Simulation summary

r2SCAN predicts that TaRuNi4 [F-43m] (remark: doubtful) has a formation energy of -0.2 eV/atom.

AFQMC gives AlHBr [Immm, #71] a cohesive energy of 2.579 eV/atom.